r2SCAN on HSE06 geometries gives the Ga_Al–C_O center in alpha-Al2O3 (charge 0, spin 1, about C1 symmetry, nucleus: Al with 5 O at 1.83 to 2.06 Å and 1 C at 2.08 Å, 2.08 Å from the atom with the most spin) (remark: the isotropic part lacks core polarization) an isotropic ²⁷Al HFCC of 31.5 MHz and an axial part b of the aluminum-27 hyperfine interaction (A∥ = A_iso + 2b) of 5.74 MHz. DD-PBE0 on HSE06 geometries gives the Be_Al–B_Al center in 2H-AlN (charge 0, spin 1/2, about C1 symmetry, nucleus: Al with 4 N at 1.86 to 1.96 Å, 1.96 Å from the atom with the most spin) (remark: the isotropic part lacks core polarization) an isotropic ²⁷Al HFCC of -23.7 MHz and an axial part b of the aluminum-27 hyperfine interaction (A∥ = A_iso + 2b) of 1.01 MHz.